Cr at the Σ19 (116) symmetric tilt grain boundary about [1-10] in bcc Mo, most stable site, solute coverage of 1 atom per 0.61 nm²; r²SCAN; d_min(Cr-Mo) at the Cr solute: 2.44 Å; QTAIM charge of the Cr solute: 0.00 e; Hirshfeld magnetic moment of the Cr solute: 0.00 Bohr magnetons; V_Vor(Cr solute): 13.4 Å³